Lu5GaS9 (P-1), interstitial S
functional: r2SCAN with HSE06 band edges
remark: further charges may be stable
300 K emission peak width (FWHM) for capture of a VBM hole by the -2 charge state: 0.51 eV

Ba2FO3Sc (I4mm, #107), N-for-O substitution, site 2a: 0 0 0.48
functional: r2SCAN with HSE06 band edges
PL band width W(300 K) for electron capture by the 0 state: 0.57 eV

C3N6Y2 (R-3c, #167), S-for-N substitution
functional: r2SCAN with HSE06 band edges
300 K emission peak width (FWHM) for capture of a VBM hole by the -1 charge state: 0.69 eV

BiCdS2Br (C2/m), Sn on Bi's site
functional: r2SCAN with HSE06 band edges
remark: further charges may be stable
PL band width W(300 K) for electron capture by the 0 state: 0.44 eV

Ba2CaF6 (Immm), K on Ba's site
functional: r2SCAN with HSE06 band edges
remark: further charges may be stable
PL band width W(300 K) for electron capture by the 0 state: 1.03 eV

wurtzite BeO (P63mc), N on O's site
functional: r2SCAN with HSE06 band edges
PL band width W(300 K) for electron capture by the 0 state: 0.95 eV

AlLa3O6 (Cmc2_1, #36), Fe-for-Al substitution
functional: r2SCAN with HSE06 band edges
300 K emission peak width (FWHM) for capture of a VBM hole by the -1 charge state: 0.69 eV

andalusite (Al2O5Si), B-for-Si substitution
functional: r2SCAN with HSE06 band edges
PL band width W(300 K) for electron capture by the 0 state: 0.92 eV

beta-N4Si3 (P6_3/m, #176), interstitial Ag atom
functional: r2SCAN with HSE06 band edges
300 K emission peak width (FWHM) for capture of a VBM hole by the 0 charge state: 0.64 eV

MgTe3Zn2 (Cc, #9), Tm-for-Zn substitution, site 4a: 0.0 0.25 0.5
functional: r2SCAN+rVV10 with HSE06 band edges
300 K emission peak width (FWHM) for capture of a VBM hole by the -1 charge state: 0.41 eV

O3PbTi (C2/c, #15), Nb-for-Ti substitution, at (0, 0.7, 0.25) on a 4e lattice site
functional: r2SCAN with HSE06 band edges
300 K emission peak width (FWHM) for capture of a VBM hole by the 0 charge state: 0.60 eV

tetragonal MgMoO6Sr2, interstitial H atom
functional: r2SCAN with HSE06 band edges
remark: further charges may be stable
300 K emission peak width (FWHM) for capture of a VBM hole by the 0 charge state: 0.64 eV

3R-MoS2 (R3m, #160), F-for-S substitution, site 3a: 0 0 0.42
functional: r2SCAN+rVV10 with HSE06 band edges
PL band width W(300 K) for electron capture by the +1 state: 0.26 eV

ordered Mg0.75Zn0.25S (P-43m, #215), Mg self-interstitial
functional: r2SCAN with HSE06 band edges
remark: further charges may be stable
300 K emission peak width (FWHM) for capture of a VBM hole by the 0 charge state: 0.62 eV

CN2OSr2 (R-3m, #166), O vacancy
functional: r2SCAN with HSE06 band edges
remark: further charges may be stable
PL band width W(300 K) for electron capture by the +2 state: 0.59 eV

NaErO2 (C2/c), Cl on O's site, site 8f at 0.21 0.44 0.21
functional: r2SCAN with HSE06 band edges
remark: further charges may be stable
300 K emission peak width (FWHM) for capture of a VBM hole by the 0 charge state: 0.60 eV